DFT results

hybrid DFT (HSE06) predicts that Mn2Th3Ge2O4 (I4/mmm) has an Eg (HSE06) of 0.38 eV. PBEsol, quasi-harmonic to first order gives ordered Hg0.5Zn0.5Te (No. 122) an αL (directional mean, 300 K, PBEsol) of 7.6 ×10⁻⁶ K⁻¹, a mean linear CTE (300–1000 K, PBEsol) of 7.9 ×10⁻⁶ K⁻¹, an average Grüneisen parameter at 300 K (PBEsol) of 0.79 and a thermal pressure coefficient αK_T at 300 K (PBEsol) of 1.03 MPa/K. DFT (r2SCAN) gives Mn2As (Pm) a theoretical energy band gap of 0.0 eV. r2SCAN+rVV10 predicts that Al2Te3 (dialuminum tritelluride) (No. 9) has a ΔHf of -0.5 eV atom⁻¹. In experiments on Al2Te3 (phase not stated), the formation enthalpy is -78 kcal/mol, or -0.676 eV/atom (298 K, combustion microbomb calorimetry). DFT (r2SCAN) predicts that K3PbF7 (Cm) has a volume of 18 A^3/atom. r2SCAN+rVV10 gives KPtTe (No. 51) a volume of 31 A^3/atom. DFT (r2SCAN) gives PtSSe (No. 156) a theoretical density of 7.85 g/cm^3, a decomposition energy (negative if stable) of 13 meV/atom and a cohesive energy of 4.16 eV atom⁻¹. DFT (r2SCAN) predicts that I8Li6Pd (No. 225) has a theoretical density of 4.50 g/cm^3, a decomposition energy (negative if stable) of 48 meV/atom and a cohesive energy of 2.70 eV atom⁻¹. r2SCAN+rVV10 gives BiCaCu (No. 194) (without spin polarization) a theoretical density of 7.10 g/cm^3, a cohesive energy of 3.54 eV atom⁻¹ and a D(EF) of 0.031 per eV per atom. PET-MAD, by classical dynamics at 300 K gives O6SbTlW (No. 46) (temperature: 1200) a linear CTE at 300 K (MD, universal potential) of 4.4 ×10⁻⁶ K⁻¹. DFT-PBE predicts that Cu2Ge2U (No. 139) has a theoretical density of 9.94 g/cm^3, a decomposition energy (negative if stable) of 1 meV/atom, a cohesive energy of 4.34 eV atom⁻¹ and a D(EF) of 1.21 per eV per atom. r2SCAN+U predicts that Cs2F12Mn3 (No. 8) (remark: the magnetic order is undecided) has a net magnetization of 0.6 μ_B/atom. r2SCAN+U, with Eu²⁺ and U = 5 eV predicts that Cl5Eu4H3 (No. 111) (U: 5, valence: 2) has a band gap calculated using r²SCAN+U with explicit 4f electrons of 2.84 eV. r2SCAN+rVV10 gives CdO5SbTl3 (No. 12) a ΔHf of -1.2 eV atom⁻¹. hybrid DFT (HSE06) gives BaS2Zn (No. 62) a theoretical lowest direct bandgap of 2.87 eV. r2SCAN+rVV10 gives AgTe2Y (No. 227) a theoretical density of 6.51 g/cm^3, a decomposition energy (negative if stable) of 63 meV/atom and a cohesive energy of 4.15 eV atom⁻¹. In the lab, AgTe2Y (trigonal, CuScS2 type, P3m1) shows a density of 6.6 g/cm³ (X-ray).